First-principles data

formula, symmetry, method, interband contribution to ε2 at 3 eV, interband contribution to ε2 at 5 eV
Sc2WRu5B2, P4/mbm, r²SCAN, 26, 14
BaZn₂Ga₆, "P4/mmm, #123", r²SCAN, 15, 3.6